First-principles data

compound  case  theory  remark  result
β-Si3N4  Bi substitutional on Si (Bi_Si), charge 0, spin 1/2, about Cs symmetry, nucleus: Si with 4 N at 1.69 to 1.76 Å, 1.69 Å from the atom with the most spin, mean of 2 alike  PBEsol on HSE06 geometries  this charge is never the stable one; the isotropic part lacks core polarization  isotropic part of the ²⁹Si hyperfine tensor 6.60 MHz; ²⁹Si anisotropic HFCC A_aniso (A∥ = A_iso + 2A_aniso) -0.98 MHz
the reaction MoH(cyclo[CCHCHCHCH])(CO)3* → MoH(CO)3* + cyclo[CCHCHCHCH]* on Mo(110)  -  harmonic transition-state theory on RPBE//rev-vdW-DF2  an adsorbate's ring lies on the surface, and has nearly left its metal; the barrier may be far too high, as the path may not begin at the reactant's lowest pose  decadic logarithm of the forward rate coefficient in s⁻¹ at 200 °C 6.7; decadic logarithm of the forward rate coefficient in s⁻¹ at 300 °C 7.8; decadic logarithm of the forward rate coefficient in s⁻¹ at 400 °C 8.6
hydroxylated α-Al2O3(0001), with 15.3 bridging OH per nm²  reaction O-H* + (O)2Ti(OiPr)2* → (O)3Ti(OiPr)* + iPrOH (later ligand exchange; following O-H* + Ti(OiPr)4 → O-Ti(OiPr)3* + iPrOH and then O-H* + O-Ti(OiPr)3* → (O)2Ti(OiPr)2* + iPrOH; the grafted Ti is bonded to two O and one OH of the surface), 1.37 nm² cell  RPBE//r2SCAN+rVV10  r2SCAN+rVV10 missed its lab check on barriers  activation barrier, largest rise from a minimum to a saddle 0.44 eV; reverse barrier from the adsorbed products 0.20 eV; overall activation energy (maximum energy increase from any state to any later state, including desorption) 0.44 eV
Si(110), with one H on each top Si atom, then modified (added HCl: 2.4 per nm²)  recoil ejection of Cl from the surface, kick along the outward normal to the Cl atom, which has 1 Cl-Si bond to the surface and lies 1.01 Å below the highest atom, 1.25 nm² cell at 0 K, one trajectory after a recoil of 9.322 eV  r2SCAN molecular dynamics  -  magnetic moment from the spin density inside the Cl's atomic spheres at a simulation time of 61.87 fs 0.00 μ_B; magnetic moment from the spin density inside the Cl's atomic spheres at a simulation time of 74.31 fs 0.00 μ_B; magnetic moment from the spin density inside the Cl's atomic spheres at a simulation time of 89.17 fs 0.39 μ_B; magnetic moment from the spin density inside the Cl's atomic spheres at a simulation time of 106.77 fs 0.45 μ_B; magnetic moment from the spin density inside the Cl's atomic spheres at a simulation time of 126.57 fs 0.49 μ_B
amorphous indium zinc oxide with an atomic In:Zn ratio of 1:5  O atom (bonded to 1 In and 3 Zn; 3.17 Å from the defect) at interstitial H (charge +1; as a hydroxyl; nearest metals Zn at 2.3 Å, Zn at 2.4 Å, Zn at 2.8 Å, Zn at 2.8 Å and Zn at 2.8 Å)  HSE06 on r2SCAN geometries  such values missed their lab check; a learned potential made the glass  ¹⁷O NMR quadrupolar coupling parameter C_Q -1.53 MHz
bare Pt(111)  O atom (in C3NiO3; bonded to C; O-C 1.13 Å) of the adsorbed product of the step Ni(CO)4 → Ni(CO)3* + CO*, coverage 0.94 per nm²  r2SCAN ΔSCF on r2SCAN+rVV10 geometries  its lab check passed, but had no case like this; the program warned about the relaxation's electronic state; the product may have lower forms; a charge-transfer final state, so the main line may lie higher  O 1s core-level binding energy (CLBE, Fermi-level reference, aligned to one measured peak) 532.70 eV
amorphous gallium zinc oxide with an atomic Ga:Zn ratio of 5:1  O atom (bonded to 2 Ga and 1 Zn; 3.21 Å from the defect) at an O vacancy (charge 0; the missing O was bonded to 3 Ga; nearest metals Ga at 1.5 Å, Ga at 1.6 Å, Ga at 2.8 Å, Ga at 3.1 Å and Ga at 3.7 Å)  LAK on r2SCAN geometries  such values missed their lab check; a learned potential made the glass; the sign means little, as η is near 1  ¹⁷O NMR quadrupolar coupling parameter C_Q 4.90 MHz
single Cu adatom on 1.5% biaxially tensile-strained Al(111)  -  PBEsol  the same calculation in r2SCAN+rVV10 missed its lab check on metal adatoms  Ead, free-atom reference (negative for exothermic adsorption) -3.227 eV
the reaction Sc(CH3C(O)CHC(CH2)O)* → Sc* + CH3C(O)CHC(CH2)O* on Sc/Si-terminated ScSi(010) (axes c < a < b)  -  rev-vdW-DF2  this method missed its lab check; the saddle has no imaginary mode on a rigid slab  forward activation barrier from the adsorbed reactant 1.90 eV
hydroxylated (-111) face of monoclinic-phase HfO2 with singly coordinated OH at 2.3 nm⁻² and bridging OH at 2.3 nm⁻²  band of the skeletal bend at Hf bonded to five O (mixed with the Hf-O stretch of O bonded to C and two Hf; 2 modes per cell) at the reacting site after the step O-H* + Hf(OMe)4 → O-Hf(OMe)3* + MeOH, A_cell = 1.3 nm²  r2SCAN+rVV10  such values missed their lab check in r2SCAN+rVV10; the product may have lower forms; less sure, as it couples to atoms that were held  ω_harm (intensity-weighted mean) 342 cm^-1; ω_harm (D in place of H) 328 cm^-1
the sublimation V2(OiPr)8(s) → V2(OiPr)8(g)  molecular crystal, space group P-1, 1 formula unit per primitive cell  rev-vdW-DF2  this method missed its lab check on differences between like compounds; this functional's sublimation energies depend on the pseudopotentials  static energy of sublimation ΔE_sub, phonons and molecular vibrations excluded 148.7 kJ/mol; enthalpy of sublimation at 298 K 146.2 kJ/mol; energy cost of breaking up the lattice into free molecules without geometry relaxation 153.8 kJ/mol; molecular relaxation energy (gas-phase minimum minus isolated molecule at its crystal geometry) -5.1 kJ/mol
reaction Ru(dmpd)2* → Ru(dmpd)* + dmpd* on Ru(0001)  dmpd: 2,4-dimethylpentadienyl  RPBE//rev-vdW-DF2  the path may rise further; only an estimate, as no saddle converged; the reactant is unbound in this method, so this means little  forward activation barrier from the adsorbed reactant 0.36 eV